Simulation summary

formula  symmetry  system  functional  remark  result
CaYIr3Rh  R3m, no. 160  -  r²SCAN+SOC  -  average DOS within approximately ±0.4 eV of the Fermi level 0.748 states/eV per atom; E_mix (ref. CaYIr4 and CaYRh4, both F-43m) -9.842 meV/atom
IrTeBr  P3m1, no. 156  -  HSE06+D3(BJ)  -  ΔHf -0.45 eV/atom
Ba2Sr2AsSbI2  P2/m, no. 10  -  TASK  doubtful  hole eff. mass (directional harmonic avg.) 0.959 m_e
Nb2C  P-3m1  -3.6% uniaxial strain along [0001]  WC  -  average DOS within approximately ±0.2 eV of the Fermi level 0.552 states/eV per atom; average electron speed at the Fermi level 3.209 10⁵ m/s
Cu2ZnSnSe3Te  Cm  -2.4% biaxial strain in the (001) plane  r2SCAN meta-GGA  without LO-TO splitting  top zone-centre optical mode 227 cm⁻¹
Al2Ga2P3As  Fmm2, no. 42  -  r2SCAN meta-GGA  -  cell volume per atom 21.0 A^3/atom
Li2Be2PSb  P4mm, no. 99  -  PBEsol+D3  -  hole eff. mass (directional harmonic avg.) 0.273 m_e
SnS2  I4/mcm  -  SCAN+rVV10  -  cell volume per atom 22.4 A^3/atom
Mo2P3  P-6m2  -  DFT (PBEsol)  -  average DOS within approximately ±0.2 eV of the Fermi level 0.236 states/eV per atom
PtTiNb2S8  P3m1  +1.2% biaxial strain in the (0001) plane  rVV10  -  cell volume per atom 20.2 A^3/atom
MgCu2SiS4  Pmn21, no. 31  -3.6% biaxial strain in the (010) plane  SCAN+rVV10  -  ΔE vs. the undeformed cell 21.74 meV/atom; half-trace of the in-plane stress tensor (compression negative) -4.882 GPa
LuHAt2  P63/mmc, no. 194  -  HSE06+D3  -  cell volume per atom 27.9 A^3/atom
CdAt3  C2  -  TM  -  calculated minimum vertical band gap 1.536 eV
VO2  P63mc, no. 186  -  rVV10  -  average DOS within approximately ±0.2 eV of the Fermi level 0.677 states/eV per atom; degree of spin polarisation around EF 99.93 %; maximum local spin moment 0.852 μB
Ti4VMo3C4  R3m, no. 160  -  PET-MAD-S 1.6 (machine-learned potential)  doubtful: the cell is unstable against strain in DFT  bulk modulus B0 197 GPa
ScTi2RuN  I4/mcm, no. 140  -  MS0  -  calculated E_gap 0.00 eV
In5N2PAs2  R3m, no. 160  -  PET-OMAD-S (machine-learned potential)  -  lowest zone-center optical phonon frequency (negative if imaginary) 23.18 cm⁻¹
AgCd2GaTe4  I-42m, no. 121  -  mBJ  -  conduction-band effective mass 0.14 m_e
Bi2TlO4F  C2/m  -  SevenNet-0 (machine-learned potential)  without LO-TO splitting  top zone-centre optical mode 472 cm⁻¹
RbLi2PBr6  R-3, no. 148  -  r2SCAN meta-GGA  -  density ρ 3.195 g/cc; ⟨dNN⟩ 2.697 Å; a-axis length 6.696 Å; cell parameter along the c axis 24.48 Å; average of the 6 shortest interatomic distances from the P site 2.589 Å
AgCd2AlTe4  I-42m, no. 121  at 1.5 GPa  OFR2  -  calculated minimum vertical band gap 1.265 eV
Ti2RhPtPb2  P-6m2  on the lattice of Ti2RhPtAl2  DFT (PBEsol)  -  average DOS within approximately ±0.2 eV of the Fermi level 0.643 states/eV per atom
RuNi2Al3  P4/mmm, no. 123  -  HSE06 hybrid DFT  -  elastic constant C33 360.4 GPa; elastic constant C44 110.3 GPa; Voigt-Reuss-Hill Poisson ratio ν_VRH 0.252; longitudinal wave velocity of the polycrystalline aggregate 7.022 km/s; transverse elastic wave velocity in the polycrystal 4.042 km/s; θD^el 579.0 K
NbRuIrMo  Pmmm, no. 47  -  sX-LDA  -  calculated E_gap 0.00 eV
ScTa5  Cmmm, no. 65  on the lattice of ScMo5  r2SCAN meta-GGA  -  ⟨dNN⟩ 2.726 Å; mean first-shell distance at the Ta site 2.890 Å
CsRbK2BeAs2  R3m, no. 160  -  DFT (PBEsol)  -  ΔHf -0.38 eV/atom
Nb4Se3S  P-6m2, no. 187  at 10 GPa  HSE12s+SOC  -  calculated E_gap 0.00 eV
YHfGe  P4/nmm  -  r2SCAN meta-GGA  -  resistivity ρ at 300 K 52.5 micro-ohm cm
Ca2Zn3O5  R3m, no. 160  -  r2SCAN meta-GGA  -  hole eff. mass (directional harmonic avg.) 1.121 m_e
PdSiS3  C2/m  -  B3PW91  -  calculated E_gap 2.69 eV
In7PSb6  I-4m2, no. 119  -  DFT (PBEsol)  -  lowest zone-center optical phonon frequency (negative if imaginary) 27.62 cm⁻¹
LiTaF6  Fm-3m  -  DFT (PBEsol)  without LO-TO splitting  top zone-centre optical mode 699 cm⁻¹